Task: estimate the PET-OMat-S (machine-learned potential) result for ordered Mg₀.₂₅Zn₀.₇₅O (space group P3m1) (under biaxial strain of +2.4% in the (112̄0) plane).
Answer: volume 13 Å³ per atom